Simulation summary

We ran r2SCAN+rVV10 on In in place of Ti at the head-to-tail 90° domain wall on (101) in tetragonal PbTiO3 (charge -1, defect at (0.5, 0.5, 0.5) of the non-polar parent's cell, one defect per 89 Å² of wall) (remark: not checked against measurements; the periodic cell distorts the wall's potential step; uncorrected for its images' field, which can attract the wall; a lower bound) and found that its overall barrier to wall passage through the defect, lower-barrier direction is 0.171 eV and its overall energy barrier for the domain wall to pass the defect, harder direction is 0.171 eV. We ran rev-vdW-DF2//r2SCAN+rVV10 on HCl adsorbed on a β-Si3N4(10-10) surface terminated with 4.5 NH2 nm⁻² and 4.5 NH nm⁻² (coverage 0.76 per nm², intact) (remark: not checked against measurements; at best metastable, as a reacted form is lower in r2SCAN+rVV10) and found that its binding energy to the surface (negative if bound) is -0.21 eV. When an O atom (bonded to 1 In and 2 Zn; 3.53 Å from the defect) at interstitial H (charge +1; as a hydroxyl; nearest metals In at 2.6 Å, In at 2.6 Å, In at 2.7 Å, Ga at 2.8 Å and In at 3.0 Å) in amorphous oxide with a metal composition of In:Ga:Zn = 4:2:3 is calculated with DFT-r2SCAN (remark: such values missed their lab check; a learned potential made the glass), the electric quadrupole coupling constant C_Q of the O-17 nucleus is 4.18 MHz and the asymmetry η_Q of the quadrupole coupling tensor is 0.56. We ran DFT-HSE06 on t-phase (P42/nmc) ZrO2 with Al and Sc dopants on 6.25% and 6.25% of the cation sites and compensating vacancies on 3.12% of the O sublattice (stress-free, one quasi-random Zr28Al2Sc2O62 cell) (remark: not checked against measurements; the tetragonal cell is distorted, and is tetragonal only on average) and found that its mean electronic dielectric constant is 4.55. We ran DFT-r2SCAN on a Ga atom (bonded to 5 O; 3.65 Å from the defect) at an O vacancy holding one H (charge -1; as H on metal; the missing O was bonded to 2 In and 2 Zn; nearest metals In at 1.7 Å, Zn at 1.8 Å, In at 2.1 Å, Zn at 2.3 Å and Ga at 3.4 Å) in low-density amorphous InGaZnO4 (5.24 g/cm³) (remark: not checked against measurements; a learned potential made the glass; it may ionize in a larger cell; metals trap two of the electrons, and in HSE06 such forms are almost never as stable as charge +1; without the cell's charged background, about 0.2 eV higher per unit of positive charge; with the core hole its sign may differ) and found that its Ga 1s binding energy shift in the initial-state approximation, relative to the Ga mean in the pristine film is -0.58 eV and its initial-state chemical shift of the Ga 1s XPS binding energy from the same atom's defect-free value is -0.02 eV. We ran DFT-r2SCAN on NaCl-type Ga0.75Sc0.25N with O substituting 6.25% of the anions, charge-balanced by vacancies on 2.08% of the cation sites (stress-free, one quasi-random Ga35Sc12N45O3 cell) (remark: not checked against measurements) and found that its a-axis lattice constant is 4.298 angstrom. When the reaction MgCl2(PMe3)* + PMe3(g) → MgCl2(PMe3)2* at a top Mg atom (originally bonded to 5 O) on adsorbate-free MgO(100) (1.41 nm² cell) is calculated with RPBE//r2SCAN+rVV10 (remark: not checked against measurements; a state may be metastable), the reaction energy of ligand uptake is 0.32 eV. When the O-site Cl dopant in a-Ga2O3 (at an O site originally bonded to Ga at 1.81 Å, Ga at 1.87 Å, Ga at 1.92 Å) is calculated with DFT-HSE06 (remark: a learned potential made the glass; not checked against measurements; one site in one model), the incorporation energy of ½Cl2 into the O vacancy (initial charge 0, final charge +1, Fermi energy at the CBM, negative if exothermic) is 0.69 eV and the incorporation energy of ½Cl2 into the O vacancy (initial charge +2, final charge +1, Fermi energy at the CBM, negative if exothermic) is -0.46 eV. When Ru(EtCp)2 adsorbed on Ru(10-11) is calculated with optB88-vdW//rev-vdW-DF2 (remark: the same calculation in rev-vdW-DF2 missed its lab check on binding energies), the ΔG of adsorption at 200 °C and a pressure of 10 Pa, harmonic adsorbate model is -0.32 eV, the ΔG of adsorption at 300 °C and a pressure of 10 Pa, harmonic adsorbate model is -0.04 eV and the ΔG of adsorption at 400 °C and a pressure of 10 Pa, harmonic adsorbate model is 0.24 eV. When a Zn atom (bonded to 3 O; 2.72 Å from the defect) at an O vacancy (charge +2; the missing O was bonded to 4 Zn; nearest metals Zn at 2.2 Å, Zn at 2.3 Å, Zn at 2.5 Å, Zn at 2.6 Å and Zn at 2.7 Å) in amorphous In-Ga-Zn oxide (In:Ga:Zn = 1:3:6) is calculated with LAK on r2SCAN geometries (remark: such values missed their lab check; a learned potential made the glass), the ⁶⁷Zn quadrupole coupling constant (C_Q) is 51.3 MHz. We ran PBEsol + Boltzmann transport with a constant relaxation time on YAgPb (P-62m) (r2SCAN structure) (remark: the same calculation in r2SCAN missed its lab check on Hall coefficients for a constant mean free path; so anisotropic that a polycrystal's value can lie far from the mean) and found that its ordinary R_H at 295 K (H ∥ a, low-field limit, negative if electron-like) is -22.7 ×10⁻¹⁰ m³/C, its low-field ordinary Hall coefficient R_H at 295 K for B ∥ c is 182 ×10⁻¹⁰ m³/C and its ordinary Hall effect (OHE) coefficient averaged over orientations at 295 K (weak field, negative for electrons) is 45.4 ×10⁻¹⁰ m³/C. When an isolated TiO2(101) slab of 4 cation layers cleaved from bulk anatase (I41/amd) (2×1 cell, with 2 × (O added as a peroxide) on each face per 39 Å² cell) is calculated with one-shot HSE06 on r2SCAN+rVV10 orbitals and geometries (remark: this method missed its lab check; the k-mesh can miss a band edge), the ionisation energy I from bulk E_v (mean of top and bottom faces) is 8.38 eV. When gaseous Hf(nPr)Cl3 is calculated with PBE0-D3(BJ), the magnitude of the dipole moment is 1.47 D, the orbital energy of the HOMO is -7.92 eV, the calculated HOMO-LUMO separation is 6.26 eV, the zero-point vibrational energy (ZPVE) is 250.7 kJ mol⁻¹, the standard molar entropy at 298 K is 454 J/(mol K) and the harmonic vibrational frequency of the most intense IR band is 387 cm⁻¹. We ran DFT-r2SCAN on an O atom (bonded to 2 In and 1 Ga; 2.61 Å from the defect) at an O vacancy holding two H (charge 0; as two H on metals; the missing O was bonded to 2 Ga and 1 Zn; nearest metals Ga at 1.9 Å, Zn at 1.9 Å, Ga at 2.2 Å, Ga at 2.8 Å and In at 3.6 Å) in amorphous In-Ga-Zn oxide (In:Ga:Zn = 2:1:1) (remark: such values missed their lab check; a learned potential made the glass; includes a lasting rearrangement of the glass) and found that its electric quadrupole coupling constant C_Q of the O-17 nucleus is 5.46 MHz and its asymmetry η_Q of the quadrupole coupling tensor is 0.62. When a Pca21 HfO2(001) capacitor with SrO-terminated SrVO3(001) electrodes under short-circuit boundary conditions (8 cation planes thick, cubic perovskite SrVO3 strained to fit the film, abrupt single-domain model, polarization counted from cubic fluorite) is calculated with LDA on r2SCAN+rVV10 geometries (remark: the same calculation in HSE06 missed its lab check; the electrode is strained by up to 7.2%; sensitive to spin), the electron injection barrier at the electrode from which the polarization points away is 1.75 eV, the φ_Bn at the interface where P points from the film into the electrode is 2.24 eV, the Φ_p (P pointing away from the interface) is 2.62 eV and the p-type SBH (polarization into the interface) is 2.12 eV. When a Zn atom (bonded to 4 O at 1.91 to 2.07 Å) (the higher in coupling of 2 such) in amorphous In-Zn-O with In:Zn = 1:1 (defect-free, quenched sample 4) is calculated with HSE06 on r2SCAN geometries (remark: such values missed their lab check; a learned potential made the glass), the ⁶⁷Zn quadrupole coupling constant (C_Q) is 21.2 MHz. We ran HSE06-D3(BJ)//r2SCAN+rVV10 on the reaction H* + Cl* → HCl(g) (recombinative desorption) at the two atoms of one dimer (Ge-H and Sn-Cl) on H/Ge(001)-(2×1), H-covered everywhere but the reaction site (2.56 nm² cell) (remark: r2SCAN+rVV10 missed its lab check on barriers) and found that its activation barrier is 1.71 eV, its activation energy of the reverse reaction starting from the adsorbed products is 0.08 eV and its overall barrier height, largest energy difference between any state and a later, higher one, counting desorption is 1.91 eV. We ran binary-encounter-Bethe (BEB) theory on Hartree-Fock orbitals with an ωB97M-V threshold on gaseous SnCl2(NH2) (name: amidodichlorotin) (remark: not checked against measurements) and found that its total cross section for ionization by electron impact at 70 eV is 12.2 Å², its total cross section for ionization by electron impact at 100 eV is 11.7 Å², its total cross section for ionization by electron impact at 200 eV is 8.99 Å², its total cross section for ionization by electron impact at 500 eV is 5.14 Å² and its total cross section for ionization by electron impact at 1000 eV is 3.08 Å². We ran transition-state theory on optB88-vdW//r2SCAN+rVV10 on the reaction HfCp(NMe2)3 → C11H22HfN3* + H* (by C-H scission; HfCp(NMe2)3 = (cyclopentadienyl)tris(dimethylamido)hafnium) at a full inhibitor layer of hexafluoroacetylacetone (enol) (bound by Hhfac → C5HO2F6* + ½ H2; 2.0 per nm²), less one molecule per cell, on W (110), bare (1.48 nm² cell, gas at 10 Pa) (remark: not checked against measurements; an unconfirmed saddle; with estimated vibrations) and found that its Arrhenius activation energy of the reaction from the adsorbed state at 250 °C is 1.15 eV, its log10(k/s⁻¹) from the adsorbed state at 250 °C is 2.0, its log10 of the backward rate constant (s⁻¹) at 250 °C is 0.2 and its log10 of the reactive sticking probability at 250 °C is 0.0. We ran ωB97M-V//ωB97X-D3(BJ) on the gas-phase dissociation YCl2(OEt)⁻ → YCl2⁻ + OEt (remark: not checked against measurements; a structure keeps a stray imaginary mode) and found that its reaction energy for dissociation at 0 K is 4.45 eV. We ran HSE06 (partly with r2SCAN force constants) + T-matrix and Boltzmann transport on substitutional tin on the gallium site (Sn_Ga) in zincblende GaAs (charge +1, no free-carrier scattering, 1e20 defects/cm³) (remark: the same calculation in r2SCAN missed its lab check on dopants that give free carriers; the defect's scattering is probably a little low) and found that its phonon thermal conductivity at 300 K with mean free paths limited to 20 nm by boundary scattering is 6.65 W m⁻¹ K⁻¹, its phonon thermal conductivity at 300 K with mean free paths limited to 100 nm by boundary scattering is 14.4 W m⁻¹ K⁻¹ and its phonon thermal conductivity at 300 K with mean free paths limited to 1000 nm by boundary scattering is 26.6 W m⁻¹ K⁻¹. When the gas-phase dissociative ionization e⁻ + 1,4-C6H4(NH2)2 → C6H6N (SMILES Nc1cc[c]cc1) + NH2⁺ + 2 e⁻ (parent molecule: 1,4-diaminobenzene) is calculated with PBE0-D3(BJ)//ωB97X-D3(BJ), the minimum energy thermochemically required for the reaction at 0 K is 15.46 eV. We ran DFT-PBEsol on polar o-ZrO2 with 3.12% of the cations replaced by Ca and 1.56% of the O sites left vacant as compensation (stress-free, one quasi-random Zr31CaO63 cell) and found that its mean strain-clamped static permittivity, electronic plus ionic is 26.4, its low-frequency dielectric constant along [100], the long axis, at constant strain is 22.5, its strain-clamped static dielectric constant ε_bb is 28.2 and its polar-axis (c) static dielectric constant, strain-clamped is 28.4. When a metal with a share of the trapped electrons at an O vacancy holding one H (charge -1; with two electrons trapped on metals) in amorphous Ga-Zn oxide (Ga:Zn = 5:1) is calculated with HSE06 ΔSCF on r2SCAN geometries (remark: not checked against measurements; a learned potential made the glass; without the cell's charged background, about 0.2 eV higher per unit of positive charge; most sites are probably less stable than at charge +1), the Ga 2p BE shift vs. the defect-free film's Ga mean (average of 12 Ga sites) is -0.66 eV, the minimum Ga 2p core-level shift (CLS) across 12 Ga sites, referenced to the mean Ga binding energy in the defect-free film is -0.97 eV, the highest Ga 2p core-level shift among 12 Ga sites, relative to the mean Ga 2p binding energy of the defect-free film is -0.32 eV, the mean Ga 2p core-level binding-energy shift over the 6 sites bonded to 3 O (relative to the Ga mean in the defect-free film) is -0.69 eV and the site-averaged gallium 2p core-electron binding energy shift (ΔCEBE) for the 4 sites bonded to 3 oxygen and 1 hydrogen atoms, relative to the gallium mean in the defect-free film is -0.54 eV.